DFT results

formula & case & theory & remark & isotropic ¹⁷⁷Hf hyperfine coupling a [MHz] & axial ¹⁷⁷Hf hyperfine coupling b (A∥ = a + 2b) [MHz] \\
\hline
monoclinic hafnium oxide & Y-N pair ($\mathrm{Y_{Hf}}$–$\mathrm{N_{O}}$), charge -1, spin 1/2, on the O site with 4 Hf at a mean 2.20 Å, about C1 symmetry, nucleus: Hf with 6 O at 2.04 to 2.30 Å and 1 N at 2.15 Å, 2.15 Å from the atom with the most spin & DFT-HSE06 & this charge is never the stable one; the isotropic part lacks core polarization & -16.8 & 0.91 \\